- the gas-phase dissociation GeMe(OH)3 → GeMe(OH)2 + OH: r²SCAN-D4//ωB97X-D3(BJ) (remark: not checked against measurements) bond dissociation energy at 0 K 4.35 eV
- isolated neutral F–S diatomic system, lowest-energy electronic solution found, vs. two non-interacting atoms: scalar-relativistic LDA (remark: not checked against measurements) interaction energy (0.35 Å apart) 945.9 eV, interaction energy (0.4 Å apart) 677.7 eV, interaction energy (0.45 Å apart) 504.2 eV, interaction energy (0.5 Å apart) 387.5 eV, interaction energy (0.6 Å apart) 234.1 eV, interaction energy (0.7 Å apart) 129.7 eV